Relaxed structures from a DFT study of an O vacancy near the interface of orthorhombic HfO2(100) on amorphous Al2O3

They can include metastable forms and reference structures, such as a clean host or a free molecule. Learned potentials proposed many of the starting structures, and made any amorphous part.

A periodic cell (Al108Hf100O361, charge -2), relaxed in HSE06:
569
Lattice="11.312 11.2991 0 -11.2096 11.2991 0 0 0 24.4026" pbc="T T T"
O 7.146 15.266 0.042
O -7.649 8.16 0.113
O 3.624 8.158 0.131
O -3.763 8.666 0.103
O 7.488 8.688 0.109
O -6.769 10.745 0.092
O 4.488 10.741 0.09
O -5.032 12.907 0.112
O 6.234 12.9 0.088
O -4.121 15.262 0.077
O 1.39 3.415 0.165
O -2.662 6.103 0.165
O 1.433 14.702 0.156
O 4.731 15.782 0.226
O -2.619 17.404 0.152
O -6.52 15.801 0.281
O -1.209 10.048 0.376
O 10.058 10.058 0.361
O -0.165 6.472 0.526
O -9.436 10.975 0.516
O 1.818 10.965 0.522
O -2.274 13.489 0.483
O 8.991 13.493 0.469
O -0.111 17.762 0.507
Hf 6.401 11.079 0.946
Hf -4.87 11.086 0.957
Hf -2.426 4.25 1.142
Hf 4.143 6.393 1.096
Hf -9.299 12.975 1.131
Hf 1.955 12.964 1.125
Hf -2.368 15.56 1.138
Hf 4.19 17.677 1.053
Hf -0.187 8.331 1.239
Hf -0.143 19.632 1.204
Hf 1.077 5.084 1.432
Hf 1.13 16.373 1.414
Hf -3.729 7.205 1.504
Hf -8.013 9.711 1.468
Hf 3.251 9.71 1.478
Hf 9.897 11.932 1.545
Hf -5.683 14.344 1.502
Hf 5.575 14.34 1.457
Hf -3.674 18.526 1.515
Hf -1.37 11.925 1.55
O -7.437 13.134 1.827
O 3.819 13.12 1.807
O 8.152 10.938 1.936
O -3.116 10.91 1.965
O -0.653 4.053 2.071
O 1.555 8.574 2.089
O -0.604 15.345 2.079
O 1.599 19.876 2.064
O -5.352 6.17 2.223
O -1.794 19.228 2.326
O 5.878 6.273 2.357
O -1.836 7.919 2.406
O 0.441 1.168 2.477
O 2.809 5.656 2.541
O -6.168 10.197 2.459
O 5.093 10.199 2.453
O 0.483 12.452 2.476
O 7.351 14.725 2.54
O 2.868 16.928 2.505
O -3.901 14.728 2.581
O -7.397 7.98 2.72
O -5.159 12.524 2.695
O 6.102 12.526 2.675
O 1.633 3.413 2.769
O -2.918 5.662 2.78
O 3.868 7.987 2.757
O -0.71 10.24 2.839
O 1.683 14.692 2.763
O -2.86 16.965 2.759
O -0.658 21.555 2.835
O 0.4 6.397 3.112
O -4.168 8.523 3.111
O 7.104 8.564 3.084
O -8.595 10.906 3.126
O 2.66 10.912 3.124
O 0.475 17.682 3.088
O -1.832 13.058 3.214
O 9.437 13.093 3.194
O 4.939 15.236 3.222
O -6.311 15.285 3.255
Hf -2.478 9.631 3.696
Hf 8.794 9.626 3.706
Hf 4.402 11.942 3.708
Hf -6.868 11.95 3.731
Hf -0.137 2.894 3.766
Hf -4.678 5.118 3.848
Hf 2.143 7.4 3.819
Hf -0.095 14.182 3.772
Hf 2.176 18.711 3.776
Hf -4.573 16.429 3.876
Hf 3.063 4.095 4.142
Hf -1.401 6.343 4.077
Hf -5.938 8.625 4.093
Hf 5.351 8.633 4.119
Hf -10.443 10.852 4.103
Hf 0.82 10.854 4.099
Hf -3.667 13.134 4.094
Hf 7.601 13.153 4.063
Hf 3.123 15.368 4.105
Hf -1.326 17.63 4.067
O -3.568 11.07 4.63
O 7.747 11.132 4.604
O -8.051 13.317 4.614
O 3.227 13.31 4.62
O -1.294 4.32 4.654
O -5.813 6.584 4.703
O 0.978 8.827 4.671
O -1.226 15.59 4.678
O 1.055 20.14 4.652
O -1.843 19.397 4.931
O 5.726 6.661 4.997
O 0.162 1.298 5.107
O 2.364 5.82 5.136
O -2.083 8.085 5.068
O -6.579 10.373 5.104
O 4.687 10.362 5.081
O 0.21 12.584 5.108
O 2.481 17.114 5.104
O -4.278 14.838 5.188
O 6.966 14.842 5.171
O -5.429 12.627 5.35
O 5.836 12.605 5.331
O -3.065 17.123 5.323
O 1.295 3.541 5.388
O -3.195 5.816 5.363
O 3.625 8.048 5.377
O -7.695 8.09 5.361
O -0.934 10.333 5.4
O 10.345 10.352 5.408
O 1.366 14.83 5.386
O 6.751 8.95 5.702
O -0.202 6.551 5.823
O -4.675 8.834 5.812
O 2.089 11.047 5.826
O -9.172 11.064 5.839
O -2.411 13.326 5.833
O 8.867 13.351 5.814
O 4.376 15.58 5.839
O -0.091 17.826 5.798
O 4.245 4.27 5.867
Hf -2.543 4.077 6.396
Hf -0.316 8.597 6.383
Hf -4.802 10.889 6.381
Hf 6.517 10.879 6.352
Hf -9.251 13.093 6.387
Hf 1.997 13.071 6.386
Hf -2.54 15.408 6.409
Hf 4.254 17.633 6.388
Hf -0.299 19.869 6.367
Hf 4.368 6.309 6.598
Hf 0.993 5.133 6.719
Hf -3.547 7.394 6.705
Hf -8.044 9.642 6.732
Hf 3.229 9.612 6.716
Hf -1.286 11.909 6.715
Hf 10.008 11.928 6.699
Hf 5.521 14.153 6.733
Hf 1.001 16.404 6.724
Hf -3.931 18.522 6.704
Hf -5.709 14.248 6.758
O -0.725 3.971 7.293
O -5.217 6.227 7.255
O 1.478 8.547 7.3
O -2.992 10.759 7.296
O 8.302 10.834 7.302
O -7.443 12.998 7.287
O 3.814 13.005 7.287
O -0.711 15.274 7.313
O 1.567 19.813 7.281
O 0.473 1.126 7.72
O -1.779 7.922 7.748
O 5.038 10.136 7.717
O 0.511 12.402 7.706
O 7.292 14.694 7.745
O 2.782 16.922 7.692
O 2.748 5.618 7.772
O -6.235 10.153 7.773
O -3.882 14.602 7.835
O -1.634 19.201 7.785
O -2.901 16.986 7.948
O 1.602 3.373 8.027
O -2.854 5.641 7.971
O -7.383 7.899 7.98
O 3.738 7.931 8.028
O -0.662 10.153 8
O -5.089 12.418 8.002
O 6.168 12.428 8
O 1.646 14.652 8.027
O -0.575 21.477 7.975
O 0.363 6.246 8.446
O 7.239 8.497 8.401
O -4.115 8.466 8.463
O -8.572 10.739 8.494
O 2.683 10.752 8.476
O -1.818 12.985 8.505
O 9.433 13.066 8.473
O 4.943 15.253 8.479
O 0.444 17.507 8.467
O -6.334 15.146 8.558
Hf -0.193 2.845 9.016
Hf -4.666 5.116 8.991
Hf 2.061 7.338 9.031
Hf 8.864 9.645 8.989
Hf -2.444 9.668 9.045
Hf 4.424 11.821 9.01
Hf -6.845 11.876 8.999
Hf -0.165 14.139 9.021
Hf -4.657 16.357 8.963
Hf 2.146 18.633 8.974
Hf 5.409 8.382 9.2
Hf -1.433 6.354 9.339
Hf -10.436 10.765 9.283
Hf 0.822 10.765 9.271
Hf 3.136 15.268 9.34
Hf -1.41 17.686 9.284
Hf 3.057 3.983 9.376
Hf -5.91 8.529 9.385
Hf -3.642 13.118 9.412
Hf 7.628 13.107 9.392
O 5.26 6.396 9.77
O -5.914 6.486 9.824
O 0.901 8.769 9.917
O 7.713 11.089 9.945
O -8.058 13.223 9.915
O 3.246 13.228 9.913
O 0.99 20.053 9.902
O -1.237 4.334 9.988
O -3.589 11.085 9.963
O -1.216 15.618 9.966
O 2.492 16.997 10.221
O 0.184 1.186 10.286
O 2.366 5.694 10.273
O 0.247 12.483 10.279
O 7.024 14.85 10.336
O -2.019 8.085 10.402
O -4.276 14.84 10.391
O -1.954 19.388 10.403
O -3.245 5.841 10.523
O -6.551 10.288 10.486
O 4.706 10.284 10.461
O -3.196 17.147 10.5
O -7.757 8.014 10.64
O -1.006 10.387 10.601
O 10.29 10.372 10.588
O 1.288 3.442 10.701
O 3.467 7.989 10.652
O -5.51 12.607 10.672
O 5.776 12.605 10.651
O 1.348 14.75 10.684
O 6.706 8.8 10.942
O -4.557 8.831 11.018
O 8.894 13.311 11.15
O -0.21 6.586 11.178
O -9.178 10.865 11.187
O 2.084 10.869 11.169
O -2.364 13.313 11.157
O -6.924 15.511 11.237
O 4.382 15.506 11.205
O -0.144 17.881 11.153
Hf -9.342 12.841 11.501
Hf 1.924 12.845 11.481
Hf -2.672 4.122 11.621
Hf 4.05 6.249 11.618
Hf -0.268 8.712 11.63
Hf 6.482 10.756 11.61
Hf -2.625 15.446 11.612
Hf 4.129 17.537 11.599
Hf -0.204 19.993 11.611
Hf -4.786 10.8 11.67
Hf 0.792 5.029 11.871
Hf -3.436 7.369 11.941
Hf 0.841 16.33 11.852
Hf -3.386 18.677 11.908
Hf 3.39 9.494 12.045
Hf -7.892 9.498 12.083
Hf -1.243 11.904 12.138
Hf 10.017 11.887 12.121
Hf 5.381 13.992 12.149
Hf -5.871 14.031 12.152
O -5.389 6.762 12.344
O 5.862 6.769 12.311
O -0.864 4.082 12.635
O 8.39 10.602 12.641
O -0.806 15.389 12.626
O 2.337 5.885 12.741
O -2.877 10.623 12.67
O -7.805 13.255 12.72
O 3.455 13.254 12.715
O 2.397 17.189 12.707
O 1.47 8.49 12.768
O 1.535 19.789 12.765
O 0.388 1.607 12.904
O 0.45 12.919 12.894
O -4.122 14.68 12.95
O 7.13 14.664 12.935
O -2.965 5.668 13.076
O -1.632 8.048 13.106
O 5.197 9.735 13.148
O -0.214 10.302 13.089
O 6.139 12.185 13.132
O -2.911 16.976 13.06
O -1.568 19.339 13.093
O -0.166 21.59 13.085
O -6.08 9.774 13.172
O -5.113 12.219 13.165
O -7.465 7.674 13.403
O 3.789 7.671 13.405
Al 5.599 7.759 13.85
O -3.91 8.205 13.819
O 7.36 8.196 13.799
O 2.859 10.393 13.849
O -1.87 1.93 13.889
Al -0.338 2.94 13.917
O 1.358 3.84 13.885
Al -5.664 7.744 13.877
O -8.416 10.398 13.872
O -1.809 13.235 13.895
Al -0.28 14.252 13.911
O 1.416 15.144 13.884
Al 2.088 7.137 14.023
Al -2.628 9.466 14.043
Al 8.647 9.457 14.02
Al 2.145 18.429 14.013
Al 1.192 9.874 14.147
Al -8.323 14.168 14.15
Al 2.937 14.169 14.144
O -6.809 15.067 14.121
O 4.452 15.067 14.111
Al 1.228 21.17 14.157
Al -3.313 14.006 14.332
Al 7.943 14.002 14.326
O 0.364 17.635 14.437
O 0.304 6.336 14.453
Al -3.606 5.703 14.715
Al -1.13 7.322 14.712
Al -3.557 17.011 14.696
Al -1.075 18.614 14.695
O -5.353 6.046 14.796
O 5.907 6.051 14.777
Al -4.841 11.627 14.789
Al 6.424 11.609 14.758
Al -7.067 9.913 14.968
Al 4.197 9.901 14.951
Al 4.459 5.136 15.181
O -3.514 10.508 15.232
O 7.758 10.501 15.207
Al 4.506 16.428 15.178
O 1.565 8.394 15.267
O 2.797 17.086 15.338
O 1.623 19.688 15.264
O -3.198 4.106 15.398
Al 0.964 4.926 15.377
O 2.744 5.786 15.352
O -1.276 9.014 15.378
O 7.008 13.086 15.445
O -3.147 15.418 15.39
Al 1.02 16.231 15.371
O -1.216 20.303 15.368
O -6.026 8.483 15.47
O 5.242 8.48 15.457
O -4.242 13.099 15.466
O -8.874 13.387 15.526
O 2.403 13.384 15.523
O -0.495 3.829 15.569
O -10.499 10.934 15.603
O 0.77 10.937 15.596
O -0.442 15.142 15.561
O -2.379 6.567 15.713
O -2.321 17.86 15.704
O -6.214 11.282 15.772
O 5.055 11.268 15.754
O -8.039 9.912 16.496
Al -0.287 9.924 16.549
O 3.223 9.911 16.481
Al -9.568 12.193 16.483
Al 1.714 12.186 16.475
Al -0.242 21.213 16.549
Al -1.923 3.954 16.64
Al -1.873 15.276 16.626
O 4.428 4.866 16.939
Al 2.204 8.615 16.916
Al -3.082 10.263 16.923
Al 8.176 10.256 16.901
O 4.471 16.158 16.935
Al 2.254 19.911 16.915
Al -5.173 8.112 16.971
Al 6.088 8.105 16.959
Al 7.339 13.269 17.137
O 1.152 5.209 17.204
Al -3.913 13.283 17.155
O 1.202 16.511 17.199
O -2.227 2.3 17.266
O -3.439 8.594 17.3
O 7.821 8.589 17.285
O -2.164 13.619 17.251
Al 2.905 5.647 17.442
O -4.642 6.432 17.419
O 9.77 10.844 17.409
O -1.482 10.859 17.416
Al 4.339 10.957 17.445
Al 2.955 16.943 17.445
O -4.588 17.73 17.415
Al -6.933 10.969 17.458
Al -2.737 6.852 17.633
Al -2.687 18.151 17.622
O 0.455 1.376 17.731
O 3.083 7.365 17.745
O -3.935 11.595 17.734
O 7.307 11.58 17.709
O 0.527 12.68 17.719
O 3.131 18.66 17.745
O 0.72 9.149 17.785
O -8.43 11.948 17.829
O 2.843 11.938 17.828
O 0.768 20.44 17.784
O -5.935 9.391 17.899
O 5.323 9.379 17.892
O -4.787 14.509 17.882
O 6.467 14.499 17.864
Al -5.297 16.14 17.904
Al 5.962 16.133 17.89
O -2.292 5.058 17.967
O -2.248 16.36 17.968
O -0.977 7.145 18.229
Al -1.135 12.496 18.174
Al 10.105 12.469 18.211
O -0.932 18.439 18.232
Al 0.206 5.843 18.566
Al 0.253 17.136 18.567
O -6.175 11.599 18.984
O 5.086 11.577 18.984
Al -9.574 12.4 19.142
Al 1.692 12.387 19.139
O 3.096 5.343 19.276
Al 0.041 8.325 19.279
O 3.141 16.635 19.273
Al 0.089 19.618 19.276
Al -4.345 11.412 19.445
Al 6.922 11.407 19.427
O 1.206 6.989 19.462
O 1.253 18.282 19.463
Al -6.284 9.205 19.585
Al 4.98 9.211 19.581
O 1.668 2.855 19.718
O -3.308 6.788 19.707
Al 3.044 7.232 19.732
O -1.069 13.401 19.742
O 1.712 14.142 19.715
O -5.38 16.23 19.672
O 5.877 16.223 19.654
O -3.269 18.086 19.723
Al 3.092 18.527 19.73
O -1.107 2.126 19.752
O -0.453 4.742 19.768
O -6.293 7.465 19.842
O -8.058 9.182 19.812
O 3.204 9.184 19.813
O -0.408 16.027 19.763
Al -2.258 5.137 19.944
O 4.968 7.471 19.854
O -10.733 11.158 19.948
O 0.526 11.152 19.949
Al -2.214 16.435 19.946
O -2.491 11.471 20.024
O 8.805 11.49 19.956
O -1.473 8.881 20.119
O -1.426 20.179 20.12
Al 3.039 3.89 20.229
Al 3.085 15.176 20.219
O -3.183 3.702 20.296
Al -4.982 6.444 20.321
Al 6.271 6.45 20.349
O -4.875 9.989 20.342
O 6.405 9.983 20.335
O 6.827 12.923 20.337
O -6.783 14.139 20.328
O 4.477 14.126 20.308
O -3.127 14.994 20.31
Al 0.083 3.208 20.393
Al -6.781 12.386 20.427
Al 4.477 12.374 20.421
O -4.447 12.93 20.354
Al 0.123 14.489 20.386
O -8.464 11.865 20.487
O 2.795 11.858 20.488
Al -4.967 14.679 20.486
Al 6.293 14.671 20.463
Al -1.052 10.563 20.647
Al 10.216 10.562 20.637
Al -2.657 13.267 20.623
Al 8.613 13.282 20.609
Al -9.211 10.222 20.723
Al 2.047 10.215 20.729
O 0.867 20.225 20.946
O 0.818 8.92 20.959
Al -2.388 7.682 21.134
Al -2.342 18.979 21.135
O -1.979 5.982 21.559
O -1.931 17.28 21.562
O 3.022 7.168 21.8
O 3.072 18.465 21.783
O 2.511 4.3 21.925
O 5.03 11.601 21.942
O 2.554 15.589 21.911
O -3.549 8.703 22.022
O 7.705 8.69 22.03
O -6.231 11.613 21.952
O 0.219 2.767 22.099
O -4.872 6.246 22.057
Al -4.96 10.274 22.096
Al 6.304 10.263 22.089
O 0.26 14.054 22.094
O -4.848 17.547 22.092
O -5.004 14.82 22.298
O 6.253 14.811 22.271
O 0.472 6.338 22.439
Al 0.28 8.094 22.399
O -8.492 10.083 22.397
O 2.766 10.078 22.405
O -0.995 10.551 22.398
O 10.26 10.56 22.385
O -2.509 13.364 22.39
O 8.759 13.367 22.374
O 0.518 17.641 22.421
Al 0.329 19.396 22.385
O -5.988 8.874 22.536
O 5.274 8.87 22.548
Al 2.176 17.194 22.629
Al 2.132 5.899 22.653
Al -7.687 8.537 22.792
Al 3.576 8.537 22.807
Al 1.785 2.992 22.904
O -1.432 7.977 22.874
Al 1.831 14.282 22.894
O -1.379 19.283 22.876
Al -4.696 7.765 23.096
Al 6.563 7.765 23.124
Al -7.58 11.455 23.103
Al 3.685 11.451 23.1
Al -1.237 5.999 23.29
Al -1.188 17.299 23.288
Al -1.114 2.481 23.398
Al -2.448 9.563 23.395
Al 8.812 9.572 23.39
O -3.862 10.85 23.389
O 7.406 10.855 23.366
O -8.48 12.921 23.391
O 2.774 12.911 23.384
Al -3.936 13.792 23.407
Al -1.064 13.773 23.403
Al 7.326 13.792 23.384
Al -5.181 16.275 23.424
Al 6.079 16.273 23.389
O -1.257 4.227 23.766
O 0.821 8.911 23.826
Al 0.265 10.654 23.802
O -1.205 15.522 23.768
O 0.877 20.222 23.803
Al 0.318 21.965 23.79
O -0.146 1.121 24.209
O -0.102 12.412 24.216
O -5.366 6.671 24.311
O 2.48 17.127 24.349
O 2.437 5.838 24.376
O 5.919 6.668 24.37
